## Sr4Ru2O9 [P321]
r²SCAN shifted to the HSE06 gap results
lowest photon energy with direct absorption coefficient α_dir ≥ 1 μm⁻¹: 2.76 eV
calculated absorption onset energy minus bandgap: 0.02 eV
lowest photon energy with direct absorption coefficient α_dir ≥ 10 μm⁻¹: 2.92 eV
linear absorption coefficient (direct transitions, 589 nm): 0.00 per μm
maximum theoretical PV efficiency for a 0.5-micrometer-thick absorber (direct absorption only): 7.1 %

## actinium neptunium oxide Ac6NpO12 [R-3]
r²SCAN shifted to the HSE06 gap results
lowest photon energy with direct absorption coefficient α_dir ≥ 1 μm⁻¹: 4.06 eV
calculated absorption onset energy minus bandgap: 0.39 eV
lowest photon energy with direct absorption coefficient α_dir ≥ 10 μm⁻¹: 4.62 eV
linear absorption coefficient (direct transitions, 589 nm): 0.00 per μm
maximum theoretical PV efficiency for a 0.5-micrometer-thick absorber (direct absorption only): 0.0 %

## rubidium cobalt rhodium chloride RbCoRhCl6 [C2]
r²SCAN+U+rVV10 shifted to the HSE06 gap results
lowest photon energy with direct absorption coefficient α_dir ≥ 1 μm⁻¹: 3.57 eV
calculated absorption onset energy minus bandgap: 0.09 eV
lowest photon energy with direct absorption coefficient α_dir ≥ 10 μm⁻¹: 3.64 eV
linear absorption coefficient (direct transitions, 589 nm): 0.00 per μm
maximum theoretical PV efficiency for a 0.5-micrometer-thick absorber (direct absorption only): 1.0 %

## potassium sodium thallium fluoride KNaTlF5 [C2/c]
r²SCAN shifted to the HSE06 gap results
lowest photon energy with direct absorption coefficient α_dir ≥ 1 μm⁻¹: 5.81 eV
calculated absorption onset energy minus bandgap: 0.65 eV
lowest photon energy with direct absorption coefficient α_dir ≥ 10 μm⁻¹: 6.22 eV
linear absorption coefficient (direct transitions, 589 nm): 0.00 per μm
maximum theoretical PV efficiency for a 0.5-micrometer-thick absorber (direct absorption only): 0.0 %